HSE06 gives a film with its surfaces parallel to the (100) planes of Nb3Ti7 (about 13 Å thick (on the ordered crystal's own axes), with Zr for the outermost Ti) a work function of 3.5 eV.
PBEsol+DMFT gives a film with its surfaces parallel to the (10-10) planes of Fe2Ge (about 11 Å thick) a largest lasting moment of a d shell in the paramagnet of 2.236 μB and a largest instantaneous moment of a d shell of 2.560 μB.